Simulation summary

crystal  system  functional  remark  molecular E_ads, negative for exothermic adsorption [eV]
amorphous Al2O3 with 7.2 OH per 100 Å² of surface  Mo(CO)6 adsorbed on a full inhibitor layer of butylphosphonic acid (bound by BuPO3H2 + OH* → PC4H10O3* + H2O; 5.4 per nm²), less one molecule per cell,, 1.11 nm² cell  optB88-vdW//r2SCAN+rVV10  not checked against measurements; one patch of a glass that a learned potential made; the reference layer relaxed to a lower form; the slab has a lower form  -0.83
amorphous SiO2 with 4.1 OH per 100 Å² of surface  (cyclopentadienyl)tris(dimethylamido)hafnium adsorbed on a full inhibitor layer of acetic acid (bound by AcOH + OH* → C2H3O2* + H2O; 3.4 per nm²), 1.45 nm² cell  ωB97M-V//r2SCAN+rVV10  not checked against measurements; one patch of a glass that a learned potential made; the slab has a lower form  -0.87
bare W(110) slab  (cyclopentadienyl)tris(dimethylamido)hafnium adsorbed on a full inhibitor layer of pyridine (bound by pyridine → C5H4N* + ½ H2; 4.7 per nm²), less one molecule per cell,, 1.48 nm² cell  r2SCAN+rVV10  not checked against measurements  -1.14
clean (100) surface of TiN  MoCl5 adsorbed on a full inhibitor layer of acetylacetone (enol) (bound by Hacac → C5H7O2* + ½ H2; 3.4 per nm²), 1.78 nm² cell  r2SCAN+rVV10  not checked against measurements; the adsorbed precursor is ionized, so this holds only at about one per cell  -2.45
amorphous HfO2 with 6.7 OH per 100 Å² of surface  dimethylbis(methylcyclopentadienyl)hafnium adsorbed on a full inhibitor layer of butanethiol (bound by BuSH + OH* → C4H9S* + H2O; 3.3 per nm²), 1.19 nm² cell  rev-vdW-DF2//r2SCAN+rVV10  not checked against measurements; one patch of a glass that a learned potential made  -0.73
bare Ru(0001) slab  MoF6 adsorbed, 1.01 nm² cell  r2SCAN+rVV10  -  -2.33
amorphous Si3N4 with 4.3 NH2 and 4.3 NH per nm²  H2O adsorbed on a full inhibitor layer of methanesulfonic acid (bound by MeSO3H + NH2* → CH3SO3* + NH3; 3.4 per nm²), 1.16 nm² cell  HSE06-D3(BJ)//r2SCAN+rVV10  r2SCAN+rVV10 missed its lab check on layers' densities and losses; one patch of a glass that a learned potential made; the slab has a lower form  -0.57
bare Mo(110) slab  tricarbonyl(cycloheptatriene)molybdenum adsorbed on a full inhibitor layer of acetylacetone (enol) (bound by Hacac → C5H7O2* + ½ H2; 3.3 per nm²), less one molecule per cell,, 1.54 nm² cell  rev-vdW-DF2//r2SCAN+rVV10  not checked against measurements  -1.21
bare Cu(111) slab  RuO4 adsorbed on a full inhibitor layer of hexafluoroacetylacetone (enol) (bound by Hhfac → C5HO2F6* + ½ H2; 2.7 per nm²), less one molecule per cell,, 1.48 nm² cell  optB88-vdW//r2SCAN+rVV10  not checked against measurements  -2.82